First-principles data

[r²SCAN with semicore states] amorphous InGaZnO_x (In/Ga/Zn molar ratio 3/2/1), Ga atom (bonded to 4 O at 1.79 to 1.94 Å), non-defective cell, melt-quench realization 2 (remark: such values missed their lab check; a learned potential made the glass): ⁷¹Ga NMR quadrupolar coupling parameter C_Q = 25.2 MHz
[DFT-r2SCAN] low-density a-InGaZnO4 (ρ = 5.24 g/cm³), Ga atom (bonded to 4 O at 1.82 to 1.87 Å) (the higher in coupling of 2 such), non-defective cell, melt-quench realization 6 (remark: such values missed their lab check; a learned potential made the glass): ⁷¹Ga NMR quadrupolar coupling parameter C_Q = 15.8 MHz, electric field gradient asymmetry parameter = 0.40
[DFT-r2SCAN] amorphous In-Ga mixed oxide with a molar In-to-Ga ratio of 1:5, Ga atom (bonded to 4 O at 1.78 to 1.89 Å), non-defective cell, melt-quench realization 2 (remark: such values missed their lab check; a learned potential made the glass): ⁷¹Ga NMR quadrupolar coupling parameter C_Q = 12.8 MHz, electric field gradient asymmetry parameter = 0.88
[r²SCAN with semicore states] amorphous In-Ga-Zn oxide (In:Ga:Zn = 2:1:2), Ga atom (bonded to 5 O at 1.84 to 2.12 Å), defect-free, quenched sample 1 (remark: such values missed their lab check; a learned potential made the glass): ⁷¹Ga NMR quadrupolar coupling parameter C_Q = 19.4 MHz